Computed values

Compound, Symmetry, System, Method, Remark, Result
Sr₄HfO₆, #167, "neutral Sr vacancy (V_Sr) (8-fold site), 44-atom host supercell", v2-sregTM, -, net spin moment of the cell 1.999 μB; largest spin moment on one atom 0.368 μB
(0 0 1) CoPt₅Ni₆ surface, #71, thickness t = 16.8 Å, GGA-PBEsol, -, surface energy 2.32 J/m²
Ba₂AgAuSb₂, #187, "substitutional Sn on the Sb site (Sn_Sb) (next to 3 Ag), 1 out of 8", HSE, -, density of states within about 0.4 eV of the Fermi level 0.198 states/eV per atom
Mg₂ZnBN₃, #139, -, r²SCAN, -, density 3.775 g/cm³; mean distance to the nearest neighbour 1.734 Å; lattice constant a 4.345 Å; lattice constant c 15.55 Å; mean distance from Mg to its 4 nearest neighbours 2.177 Å; mean distance from Zn to its 4 nearest neighbours 2.177 Å
Mg₃Ga₂Si₃N₈, #81, -, B3PW91, -, calculated widest gap near the Fermi level 4.618 eV; calculated gap between filled and empty levels 4.618 eV
La₃IrPd₂Sn₃, #189, -, GGA-PBEsol, -, volume 22.9 Å³ per atom
Sc₂O₂ClBr, #25, "ultrathin sheet, thickness of 3 layers", N12, -, mean electron effective mass 1.22 electron masses
Yb₂Pd₃Ir, #166, -, r2SCAN-L, -, formation energy -0.79 eV per atom
Ru₂RhCo₅, #156, "substitutional Fe on the Ru site (Fe_Ru) (site 1 of 2), 25% Fe doping", HISS, doubtful: the cell isn't fully relaxed, density of states within about 0.4 eV of the Fermi level 0.352 states/eV per atom; spin polarisation near the Fermi level -22.23 %; net spin moment of the cell 29.3 μB; largest spin moment on one atom 3.357 μB
La₂MoO₆, #14, "neutral O vacancy (V_O) (site 3 of 3), 36-atom host supercell", HSE, doubtful: a label or description may not fit the structure that was computed, mean outward shift of the defect site's first shell of neighbours 0.112 Å; largest shift of a host atom 2.643 Å
Ti₃Nb₂Ge₃, #193, "neutral antisite Nb on the Ti sublattice (Nb_Ti), 32-atom host supercell", HSE, -, density of states within about 0.4 eV of the Fermi level 0.523 states/eV per atom
Ta2Pd3, I4/mmm, "(110) surface, 4.0 Å film", HSEsol, doubtful: it includes the strain energy of another functional's geometry, surface energy 2.41 J/m²
Mn4FeNi5, C2/m, "(100) surface, 11.5 Å film", PBEsol+DMFT, -, largest lasting moment of a d shell in the paramagnet 3.926 μB; largest instantaneous moment of a d shell 4.004 μB
PtNi2, -, "(001) film, about 11 Å thick, with Fe for the outermost Ni", PBEsol+DMFT, -, largest lasting moment of a d shell in the paramagnet 2.861 μB; largest instantaneous moment of a d shell 2.994 μB
Al₅P₂AsSb₂, #160, -, GGA-PBEsol, without LO-TO splitting, highest zone-center phonon frequency 436 cm⁻¹
Ti₂Pd₃Ag, #99, "substitutional Pt on the Ag site (Pt_Ag), 1 out of 4", MACE-MPA-0 (machine-learned potential), -, substitution energy -1.30 eV
CBiO₃, -, ultrathin sheet, HISS, -, calculated widest gap near the Fermi level 3.702 eV; calculated gap between filled and empty levels 3.702 eV
(1 0 0) Mg₂AgGaSe₄ surface, #121, thickness t = 6.0 Å, GGA-PBEsol, -, surface energy 0.69 J/m²
(0 1 0) Rb₂ZrCl₄Br₂ surface, #12, thickness t = 3.6 Å, rev-vdW-DF2, doubtful: it includes the strain energy of another functional's geometry, surface energy 0.16 J/m²
V₆NiPt₃, #38, -, PET-OMat-S (machine-learned potential), -, elastic Debye temperature 232.9 K
UNiAs₂, #129, -, GGA-PBEsol, -, lattice constant a 3.900 Å; lattice constant c 8.984 Å
Ba2BiNbO6, I4/m, -, r²SCAN, -, lattice constant a 6.028 Å; lattice constant c 8.674 Å
HfZr₂TaN₄, #156, "neutral Zr vacancy (V_Zr) (site 1 of 2), 32-atom host supercell", r²SCAN, -, density of states within about 0.4 eV of the Fermi level 0.219 states/eV per atom
Sc3GeS2, Immm, "(001) surface, 11.2 Å film", GGA-PBEsol, -, work function 2.83 eV